Calculated properties

HSE06-D3(BJ)//r2SCAN+rVV10 gives the etch step (*Ge)GeH2Cl + H2O(g) → *GeH + GeH2Cl(OH)(g) (H2O breaking the last Ge-Ge back bond) on Ge(111), with one H on each top Ge atom (1.25 nm² cell) (remark: its k-points omit Γ, so the gap may be too wide) a lowest unoccupied energy level of the slab relative to vacuum after the reaction step and removal of any gaseous product of -3.05 eV.